Simulation summary

| formula | system | theory | remark | d(Ru–C) at the transition state for the bond being cleaved [Å] | ν_imag of the transition state (magnitude, slab frozen) [cm^-1] | net Bader charge of the adsorbate at the transition state [e] | ZPE difference between transition state and initial state [eV] |
|---|---|---|---|---|---|---|---|
| reaction Ru(cyclo[CCHCHCHCHCH])(chd)* → Ru(chd)* + cyclo[CCHCHCHCHCH]* on Ru/Si-terminated CsCl-type RuSi(110) | chd: 1,3-cyclohexadiene | rev-vdW-DF2 | - | 2.48 | 76 | -0.38 | -0.03 |
| reaction Ru(PhEt)(chd)* → Ru(chd)* + PhEt* on Ru(0001) precovered with 1.3 PhEt per nm² | 1.59 nm² cell, PhEt: ethylbenzene, chd: 1,3-cyclohexadiene | rev-vdW-DF2 | the saddle is mainly another motion than the bond's breaking | 2.23 | 73 | -0.44 | -0.07 |
| the reaction Ru(chd)(CO)3* → Ru(chd)(CO)2* + CO* on Al-terminated RuAl(100) | chd: 1,3-cyclohexadiene | rev-vdW-DF2 | DFT didn't follow the whole path | 2.83 | 29 | -2.78 | -0.04 |